Calculated properties

| Crystal | Symmetry | Case | expt. | Method | Remark | Result |
|---|---|---|---|---|---|---|
| geikielite (MgTiO3) | R-3 | (10-11) surface, 4.2 Å thick | bulk MgTiO3 (R-3): band gap 3.7 eV (298 K) | PBEsol+DMFT | - | theoretical band gap 4.75 eV |
| Rh3Zn2Al | Cmmm | neutral Zn vacancy (V(Zn)) (site 3 of 3), calculated in a cell of 36 atoms | - | hybrid DFT (HSE06) | - | N(E) within ~0.4 eV of E_F 0.317 states/eV per atom |
| ordered Zr2Co2Al0.5Ga0.5 | C2/m | - | - | DFT (r2SCAN) | - | mean Al–neighbor distance (4 nearest neighbors) 2.439 Å; mean Ga–neighbor distance (4 nearest neighbors) 2.448 Å |
| BaAgBi | P4/nmm | (100) surface, 7.5 Å thick | - | DFT (r2SCAN) | - | surface energy γ 0.56 J/m² |
| kesterite Cu2ZnGeS4 | I-4 | Cr substituting for Ge, 1 in 4 | - | DFT-PBEsol | - | ΔE_sub 0.00 eV |
| Pt3Au2 | C2/m | - | - | EAM (force field) | - | volume 15.8 Å³ per atom |
| Sr2Mg2SiGe | P4mm | - | - | vdW-DF-cx | - | N(E) within ~0.4 eV of E_F 0.142 states/eV per atom |
| ordered In0.5Al0.5S | C2 | (100) surface, 5.0 Å thick | - | HSEsol | - | ionization energy 6.11 eV |
| WRh8 | I4/mmm | (110) surface, 11.4 Å thick | - | DFT (r2SCAN) | - | surface energy γ 2.47 J/m² |
| HfSnPtSe6 | R3 | sheet, 3 layers | - | SOGGA | - | electron affinity 4.87 eV |
| NbAu2 | I4/mmm | - | - | r2SCAN+SOC | - | E_form -0.18 eV per atom |
| Cu2ZnSnS4 | I-42m | Cr incorporated on the Zn sublattice (Cr(Zn)), 1/5 substitution | - | mBEEF | - | total spin moment per cell 4 μ_B; largest on-site spin moment 3.667 μ_B |
| rutile GeO2 | P42/mnm | - | a = 4.4, c = 2.87 Å (C4 (rutile) type), density 6.2777 g/cm³ (rutile, 298 K, X-ray density) | DFT (r2SCAN) | - | unit-cell parameter a 4.414 Å; lattice constant c 2.878 Å; theoretical density 6.197 g/cc; ⟨d_NN⟩ 1.881 Å; separation of the closest pair of atoms 1.881 Å |
| ZrAu2Al | P63/mmc | (10-10) surface, 11.5 Å thick | - | DFT (r2SCAN) | - | N(E) within ~0.2 eV of E_F 0.512 states/eV per atom |
| Cu2ZnO4 | C2/c | neutral Cu-on-Zn antisite, 28-atom cell | - | DFT (r2SCAN) | - | mean outward NN displacement Δr around the defect -0.069 Å; max. displacement of host atoms 0.163 Å |
| LaY3Bi2AsTe | C2/m | - | - | DFT (r2SCAN) | - | volume 30.6 Å³ per atom |
| Ir2S3 | Pbcn | - | - | DFT-PBEsol | - | volume 15.4 Å³ per atom |
| BaScAuSe3 | P21/m | (010) surface, 4.1 Å thick | - | HISS | - | ionization energy 6.10 eV |
| ordered In0.25Ga0.75Se0.875S0.125 | P3m1 | As incorporated on the Se sublattice (As(Se)) (site 3 of 7), 1/21 substitution | - | DFT (r2SCAN) | doubtful: it includes the strain energy of another functional's geometry | ΔE_sub 1.59 eV |
| SrCaAuAl | Amm2 | (010) surface, 8.7 Å film | - | r2SCAN+SOC | - | theoretical band gap 0.00 eV |
| CuBiHfS4 | Imma | Zr incorporated on the Hf sublattice (Zr(Hf)), 1/4 substitution | - | GAM | - | ΔE_sub -0.05 eV |
| Rb3NiO2 | - | thin film exposing the (100) face, t ≈ 9 Å, outermost Rb atoms replaced with Na | - | DFT-PBEsol | doubtful | total magnetic moment per atom 0.17 μB per atom |
| ThNF | R-3m | (10-10) surface, 5.7 Å film | - | hybrid DFT (HSE06) | - | ionization energy 4.49 eV |
| Sc4ZrN4 | I4/m | - | - | BEEF-vdW | - | N(E) within ~0.4 eV of E_F 0.355 states/eV per atom |
| AuBi2Sb | R-3m | - | - | DFT (r2SCAN) | - | volume 28.5 Å³ per atom |
| Rb2ZrCl2I4 | C2/m | (001) surface, 12.8 Å film | - | r2SCAN+rVV10 | - | electron affinity 3.51 eV |
| MnPd4Cu3Ni | Fmm2 | - | - | hybrid DFT (HSE06) | doubtful: it includes the strain energy of another functional's geometry | alloy formation enthalpy from the I4/mmm parent compounds MnPd4Cu4 and MnPd4Ni4 0.794 meV per atom |
| ZrTa2MoSiGe | C2 | - | - | PET-OMAD-S (machine-learned potential) | - | alloy formation enthalpy from the Fmm2 parent compounds ZrTa2MoSi2 and ZrTa2MoGe2 4.686 meV per atom |
| La2Zn7Ga | P-4m2 | neutral Zn vacancy (V(Zn)) (site 3 of 5), calculated in a cell of 30 atoms | - | DFT (r2SCAN) | - | mean outward NN displacement Δr around the defect -0.011 Å; max. displacement of host atoms 0.235 Å |
| CrPd12Sn3 | P4/mmm | In incorporated on the Sn sublattice (In(Sn)) (site 1 of 2), 1/6 substitution | - | DFT (r2SCAN) | - | N(E) within ~0.4 eV of E_F 0.669 states/eV per atom; near-E_F spin polarization 27.15 %; total spin moment per cell 6.335 μ_B; largest on-site spin moment 3.477 μ_B |
| Pd3CuZn2 | P4/mmm | neutral Pd vacancy (V(Pd)) (next to 4 Cu, 6 Pd and 4 Zn), calculated in a cell of 24 atoms | - | DFT (r2SCAN) | - | N(E) within ~0.4 eV of E_F 0.285 states/eV per atom |
| Bi2Sb4SeTe8 | P3m1 | neutral Bi antisite on the Te site (Bi(Te)) (site 3 of 8), vs. pure elements, 45 atoms/cell | - | HSE06+D3(BJ) | doubtful: it includes the strain energy of another functional's geometry | defect formation enthalpy ΔH_f 1.38 eV |